Computed values

A Mg_Si center in 4H-silicon carbide in No. 186 (lattice site of multiplicity 2 and Wyckoff letter a, bonded to 4 C, bond lengths averaging 1.88 Å) was studied in DFT (r2SCAN) (remark: a lower state may be missing), where its number of unpaired electrons in the -1 charge state equals 1 and its number of unpaired electrons in the -2 charge state equals 0.0.